First-principles data

| Crystal | System | Method | d_min(P-Si) [Å] | d_min(P-Ti) [Å] | P solute Bader net charge [e] | Expansion normal to the boundary relative to the clean boundary [Å] |
|---|---|---|---|---|---|---|
| substitutional P on Ti sites at the (131) twin boundary in C54 TiSi₂ | solute loading 2.74 atoms nm⁻², a the shortest axis, c the longest | r²SCAN | 2.39 | 2.49 | -1.21 | 0.01 |